{"formula": "α-Al2O3", "sg": "R-3c", "case": "N on O's site next to a vacancy of O, in the lowest form on its migration path", "xc": "r²SCAN", "remark": "a rival form or path lies close; not checked against measurements", "relaxation volume (charge +1, Fermi level at the valence band top) [Å³]": 4.8, "relaxation volume (charge +1, Fermi level at the conduction band bottom) [Å³]": 12.8}
{"formula": "CoSi (cobalt monosilicide)", "sg": "P213, no. 198", "case": "off-center O_Si", "xc": "r²SCAN", "remark": "it's magnetic in only some functionals", "relaxation volume (216-site supercell) [Å³]": 4.9, "distance from the defect atom to the nearest Si atom [Å]": 1.69, "displacement of the O defect atom from the center of its site [Å]": 1.15, "Bader charge of the O defect atom [e]": -1.38}
{"formula": "Cu", "sg": "Fm-3m", "case": "Pt on Cu's site next to a vacancy of Cu, in the lowest form on its migration path", "xc": "r²SCAN", "remark": "the same calculation in PBEsol missed its lab check", "relaxation volume [Å³]": 0.5}
{"formula": "CaF2 (calcium fluoride)", "sg": "Fm-3m, no. 225", "case": "substitutional O impurity at the F site adjacent to a H interstitial, minimum-energy configuration at every charge state", "xc": "HSE", "remark": "not checked against measurements", "relaxation volume (charge 0) [Å³]": 4.3, "slope of the formation energy with tensile biaxial strain in the (001) plane (charge 0) [meV/%]": -33, "slope of the formation energy with tensile strain under uniaxial stress along [110] (charge 0, minimum over orientations) [meV/%]": -20, "slope of the formation energy with tensile strain under uniaxial stress along [110] (charge 0, maximum over orientations) [meV/%]": 3}
{"formula": "2H-aluminum nitride", "case": "substitutional O impurity at the N site adjacent to a H interstitial, minimum-energy configuration at every charge state", "xc": "HSE", "remark": "not checked against measurements", "relaxation volume (charge 0) [Å³]": 2.3, "slope of the formation energy with tensile biaxial strain in the (001) plane (charge 0) [meV/%]": -2, "slope of the formation energy with tensile strain under uniaxial stress along [100] (charge 0) [meV/%]": -1}
{"formula": "InGaZnO4", "sg": "P2/m", "case": "vacancy of O next to a vacancy of Zn, with its cations ordered, in its lowest form at each charge", "xc": "HSEsol", "remark": "not checked against measurements", "relaxation volume (charge 0) [Å³]": 0.0, "slope of the formation energy with tensile biaxial strain in the (001) plane (charge 0) [meV/%]": -111, "slope of the formation energy with tensile strain under uniaxial stress along [100] (charge 0) [meV/%]": -72}
{"formula": "bixbyite indium(III) oxide", "sg": "Ia-3, no. 206", "case": "substitutional Zn impurity at the In site adjacent to a vacant In site, lowest-energy state along the hop path", "xc": "r²SCAN", "remark": "the pair may not be bound; a rival form or path lies close; an unsure charge correction; not checked against measurements", "relaxation volume (charge -4, Fermi level at the valence band top) [Å³]": 7.3, "relaxation volume (charge -4, Fermi level at the conduction band bottom) [Å³]": -14.3}
{"formula": "wurtzite gallium(III) nitride", "case": "vacant Ga site, minimum-energy configuration at every charge state", "xc": "HSE", "remark": "the spin is unsure; not checked against measurements", "relaxation volume (charge +1, Fermi level at the valence band top) [Å³]": 7.0, "relaxation volume (charge +1, Fermi level at the conduction band bottom) [Å³]": 13.1, "slope of the formation energy with tensile biaxial strain in the (001) plane (charge +1, Fermi level at the valence band top) [meV/%]": -148, "slope of the formation energy with tensile strain under uniaxial stress along [100] (charge +1, Fermi level at the valence band top) [meV/%]": -50}
{"formula": "baddeleyite-type hafnia", "case": "substitutional Cr impurity at the Hf site, minimum-energy configuration at every charge state", "xc": "r²SCAN", "remark": "not checked against measurements", "relaxation volume (charge 0) [Å³]": -3.7}
{"formula": "fcc rhodium metal", "case": "Ge–vacancy pair, lowest-energy state along the hop path", "xc": "GGA-PBEsol", "remark": "this method missed its lab check", "relaxation volume [Å³]": -4.3}
{"formula": "beta-gallium(III) oxide", "sg": "C2/m, no. 12", "case": "substitutional N impurity at the O site adjacent to a substitutional N impurity at the O site, minimum-energy configuration at every charge state", "xc": "r²SCAN", "remark": "the pair may not be bound; not checked against measurements", "relaxation volume (charge -2, Fermi level at the valence band top) [Å³]": 8.2, "relaxation volume (charge -2, Fermi level at the conduction band bottom) [Å³]": -6.3, "slope of the formation energy with tensile biaxial strain in the (001) plane (charge -2, Fermi level at the valence band top) [meV/%]": -143, "slope of the formation energy with tensile strain under uniaxial stress along [100] (charge -2, Fermi level at the valence band top) [meV/%]": -58}
{"formula": "Ag (elemental silver)", "sg": "Fm-3m, no. 225", "case": "Sb on a lattice site", "xc": "r²SCAN", "relaxation volume (216-site supercell) [Å³]": 8.9, "distance from the defect atom to the nearest Ag atom [Å]": 2.96, "Bader charge of the Sb defect atom [e]": 0.02}
{"formula": "zinc-blende gallium(III) arsenide", "case": "Li interstitial, lowest-energy state along the hop path", "xc": "HSE", "remark": "a rival form or path lies close; the same calculation in r2SCAN missed its lab check", "relaxation volume (charge +1, Fermi level at the valence band top) [Å³]": 9.1, "relaxation volume (charge +1, Fermi level at the conduction band bottom) [Å³]": 27.9}
{"formula": "diamond-cubic germanium", "case": "Ca interstitial, lowest-energy state along the hop path", "xc": "GGA-PBEsol", "remark": "the same calculation in r2SCAN missed its lab check", "relaxation volume (charge +2, Fermi level at the valence band top) [Å³]": 29.2, "relaxation volume (charge +2, Fermi level at the conduction band bottom) [Å³]": 43.4}
{"formula": "diamond cubic Si", "sg": "Fd-3m", "case": "interstitial Ca, in its lowest form at each charge", "xc": "r²SCAN", "remark": "the spin is unsure", "relaxation volume (charge 0) [Å³]": 19.0, "slope of the formation energy with tensile biaxial strain in the (001) plane (charge 0) [meV/%]": -145, "slope of the formation energy with tensile strain under uniaxial stress along [110] (charge 0, minimum over orientations) [meV/%]": -72, "slope of the formation energy with tensile strain under uniaxial stress along [110] (charge 0, maximum over orientations) [meV/%]": -64}
{"formula": "zinc-blende GaP", "sg": "F-43m", "case": "interstitial C, in the lowest form on its migration path", "xc": "HSE", "remark": "not checked against measurements", "relaxation volume (charge 0) [Å³]": 9.3}
{"formula": "CuAl2 (copper dialuminide)", "sg": "I4/mcm, no. 140", "case": "C_i diffusion, at the highest-energy saddle point for 3D diffusion, C coordinated by 2 Al and 2 Cu", "xc": "r²SCAN", "remark": "rough, from a coarse k-mesh", "relaxation volume [Å³]": 9.8}
{"formula": "anatase TiO2", "sg": "I41/amd", "case": "N on O's site next to N on O's site, in its lowest form at each charge", "xc": "HSE", "remark": "not checked against measurements", "relaxation volume (charge +2, Fermi level at the valence band top) [Å³]": 12.3, "relaxation volume (charge +2, Fermi level at the conduction band bottom) [Å³]": 11.8, "slope of the formation energy with tensile biaxial strain in the (001) plane (charge +2, Fermi level at the valence band top) [meV/%]": -78, "slope of the formation energy with tensile strain under uniaxial stress along [100] (charge +2, Fermi level at the valence band top, minimum over orientations) [meV/%]": -116, "slope of the formation energy with tensile strain under uniaxial stress along [100] (charge +2, Fermi level at the valence band top, maximum over orientations) [meV/%]": 54}
{"formula": "4H-silicon carbide", "sg": "P63mc, no. 186", "case": "substitutional Ni impurity at the Si site, minimum-energy configuration at every charge state", "xc": "r²SCAN", "remark": "not checked against measurements", "relaxation volume (charge -1, Fermi level at the valence band top) [Å³]": 2.8, "relaxation volume (charge -1, Fermi level at the conduction band bottom) [Å³]": 2.5, "slope of the formation energy with tensile biaxial strain in the (001) plane (charge -1, Fermi level at the valence band top) [meV/%]": -36, "slope of the formation energy with tensile strain under uniaxial stress along [100] (charge -1, Fermi level at the valence band top) [meV/%]": -15}
{"formula": "cubic yttria", "case": "substitutional Ni impurity at the Y site, minimum-energy configuration at every charge state", "xc": "HSEsol", "remark": "not checked against measurements", "relaxation volume (charge +1, Fermi level at the valence band top) [Å³]": -19.2, "relaxation volume (charge +1, Fermi level at the conduction band bottom) [Å³]": -14.9, "slope of the formation energy with tensile biaxial strain in the (001) plane (charge +1, Fermi level at the valence band top) [meV/%]": 187, "slope of the formation energy with tensile strain under uniaxial stress along [110] (charge +1, Fermi level at the valence band top, minimum over orientations) [meV/%]": 61, "slope of the formation energy with tensile strain under uniaxial stress along [110] (charge +1, Fermi level at the valence band top, maximum over orientations) [meV/%]": 89}
{"formula": "alpha-quartz silicon dioxide", "case": "substitutional C impurity at the Si site adjacent to a Cu interstitial, minimum-energy configuration at every charge state", "xc": "HSEsol", "remark": "not checked against measurements", "relaxation volume (charge +2, Fermi level at the valence band top) [Å³]": -14.5, "relaxation volume (charge +2, Fermi level at the conduction band bottom) [Å³]": 18.8}
{"formula": "cubic diamond (carbon)", "case": "native C interstitial adjacent to a native C interstitial, minimum-energy configuration at every charge state", "xc": "HSE", "relaxation volume (charge +1, Fermi level at the valence band top) [Å³]": 18.6, "relaxation volume (charge +1, Fermi level at the conduction band bottom) [Å³]": 19.4, "slope of the formation energy with tensile biaxial strain in the (001) plane (charge +1, Fermi level at the valence band top, minimum over orientations) [meV/%]": -1018, "slope of the formation energy with tensile biaxial strain in the (001) plane (charge +1, Fermi level at the valence band top, maximum over orientations) [meV/%]": -842, "slope of the formation energy with tensile strain under uniaxial stress along [110] (charge +1, Fermi level at the valence band top, minimum over orientations) [meV/%]": -857, "slope of the formation energy with tensile strain under uniaxial stress along [110] (charge +1, Fermi level at the valence band top, maximum over orientations) [meV/%]": -110}
{"formula": "monoclinic zirconium dioxide", "sg": "P21/c, no. 14", "case": "substitutional N impurity at the O site adjacent to a vacant O site, lowest-energy state along the hop path", "xc": "GGA-PBEsol", "remark": "a rival form or path lies close; not checked against measurements", "relaxation volume (charge +1, Fermi level at the valence band top) [Å³]": 0.6, "relaxation volume (charge +1, Fermi level at the conduction band bottom) [Å³]": 1.5}
{"formula": "β-Si3N4", "sg": "P63/m", "case": "interstitial P, in the lowest form on its migration path", "xc": "DD-r²SCAN", "remark": "a rival form or path lies close; not checked against measurements", "relaxation volume (charge +1, Fermi level at the valence band top) [Å³]": 4.7, "relaxation volume (charge +1, Fermi level at the conduction band bottom) [Å³]": 6.9}
{"formula": "Au", "sg": "Fm-3m", "case": "Li on Au's site", "xc": "RPBE", "remark": "the same calculation in PBEsol missed its lab check", "relaxation volume [Å³]": -3.7, "slope of the formation energy with tensile biaxial strain in the (111) plane [meV/%]": 16, "slope of the formation energy with tensile strain under uniaxial stress along [100] [meV/%]": 2}
{"formula": "MgO (magnesia)", "sg": "Fm-3m, no. 225", "case": "substitutional Mn impurity at the Mg site, minimum-energy configuration at every charge state", "xc": "DD-r²SCAN", "remark": "not checked against measurements", "relaxation volume (charge 0) [Å³]": 3.9}
{"formula": "cubic BAs", "sg": "F-43m", "case": "interstitial H, in its lowest form at each charge", "xc": "r²SCAN", "remark": "not checked against measurements", "relaxation volume (charge -1, Fermi level at the valence band top) [Å³]": 6.6, "relaxation volume (charge -1, Fermi level at the conduction band bottom) [Å³]": 7.7, "slope of the formation energy with tensile biaxial strain in the (001) plane (charge -1, Fermi level at the valence band top) [meV/%]": -89, "slope of the formation energy with tensile strain under uniaxial stress along [110] (charge -1, Fermi level at the valence band top, minimum over orientations) [meV/%]": -67, "slope of the formation energy with tensile strain under uniaxial stress along [110] (charge -1, Fermi level at the valence band top, maximum over orientations) [meV/%]": -20}
{"formula": "TiAl (titanium aluminide)", "sg": "P4/mmm, no. 123", "case": "one P atom captured by the Al monovacancy, P coordinated by 8 Ti and 4 Al", "xc": "r²SCAN", "remark": "run without spin, though r2SCAN would give the crystal moments; rough, from a coarse k-mesh", "relaxation volume [Å³]": -5.6}
{"formula": "W (tungsten)", "sg": "Im-3m, no. 229", "case": "F_i diffusion, highest-energy TS for 3D migration, F neighbors: 5 W", "xc": "r²SCAN", "remark": "rough, from a coarse k-mesh", "relaxation volume [Å³]": 11.0}
{"formula": "fcc platinum", "case": "Ti on a lattice site", "xc": "RPBE", "remark": "the same calculation in PBEsol missed its lab check", "relaxation volume [Å³]": -0.8, "slope of the formation energy with tensile biaxial strain in the (111) plane [meV/%]": 9, "slope of the formation energy with tensile strain under uniaxial stress along [100] [meV/%]": 2}
{"formula": "Mo", "sg": "Im-3m", "case": "Cr on Mo's site next to a vacancy of Mo, in the lowest form on its migration path", "xc": "GGA-PBEsol", "remark": "a rival form or path lies close; this method missed its lab check", "relaxation volume [Å³]": -9.6}
{"formula": "hexagonal germania", "case": "vacant Ge site adjacent to a H interstitial, minimum-energy configuration at every charge state", "xc": "DD-r²SCAN", "remark": "not checked against measurements", "relaxation volume (charge 0) [Å³]": -12.6}